Crystal  Space group  Case  Functional  Remark  E$_{ads}$(dissociated H$_{2}$O, adjacent fragments, r2SCAN) [eV]
(10$\bar{1}$4)-oriented ZrScN$_{2}$ surface  No. 166  -  r2SCAN meta-GGA  on (10−14), O next to Zr, H to N  -0.99
(211)-oriented Cu$_{4}$YGe$_{2}$ surface  No. 136  -  r2SCAN meta-GGA  on (211), O next to Cu and Y, H to Ge and Y  -1.21
(121)-oriented Ga$_{4}$Au$_{4}$Ca$_{3}$ surface  No. 71  -  r2SCAN meta-GGA  on (121), O next to Ca, H to Au and Ca  -1.31
Hf2Ni2Pd  I4/mmm  (110) surface  r2SCAN meta-GGA  on (110), next to Hf  -2.94
TiOsGe  Ima2  (110) surface  r2SCAN meta-GGA  on the Ti2Os side of (110), O next to Ti, H to Os and Ti  -3.25
(10$\bar{1}$2)-oriented Hf$_{2}$YN$_{3}$ surface  No. 164  -  r2SCAN meta-GGA  on (10−12), O next to Y, H to N  -1.26
(001)-oriented SnTa$_{8}$ surface  No. 139  -  r2SCAN meta-GGA  on (001), next to Ta  -2.96
(0001)-oriented Zr$_{6}$N surface  No. 164  -  r2SCAN meta-GGA  on the first side of (0001), next to Zr  -3.95
(131)-oriented Pd$_{5}$Hf surface  No. 65  -  r2SCAN meta-GGA  on (131), O next to Hf, H to Pd  -1.78
(210)-oriented NiWB surface  No. 62  -  r2SCAN meta-GGA  on (210), O next to W, H to B and Ni  -1.54
(201)-oriented RuNbB surface  No. 51  -  r2SCAN meta-GGA  on (201), next to Nb  -3.39
(103)-oriented Be$_{2}$Ni$_{3}$Fe surface  No. 123  -  r2SCAN meta-GGA  on (103), O next to Be and Ni, H to Fe and Ni  -1.66